{"formula": "monoclinic CoFeGeSi", "sg": "P21", "xc": "r²SCAN", "Fe 3d electron count per atom (filled states)": 7.1, "occupied Fe 3d band centre relative to EF [eV]": -2.26, "Co 3d electron count per atom (filled states)": 8.0, "occupied Co 3d band centre relative to EF [eV]": -2.29, "Ge 4s electron count per atom (filled states)": 1.4, "occupied Ge 4s band centre relative to EF [eV]": -9.93}
{"formula": "monoclinic USc2Na3Te6", "sg": "C2/m", "xc": "r2SCAN+rVV10", "E above hull [meV per atom]": 10, "cohesive energy Ec [eV per atom]": 4.05, "D_calc [g cm⁻³]": 5.37, "spin-orbit-corrected formation energy per atom [eV per atom]": -1.299}
{"formula": "Rb2Ce2MnSe6", "sg": "C2/m", "xc": "HSE06", "calculated smallest direct band-gap energy Eg,dir [eV]": 1.43}
{"formula": "orthorhombic AuTe2Cl", "sg": "Cmcm", "xc": "r2SCAN+rVV10", "mean Bader atomic volume of gold [Å³]": 23.7, "mean Bader atomic volume of tellurium [Å³]": 28.0, "mean Bader atomic volume of chlorine [Å³]": 26.9}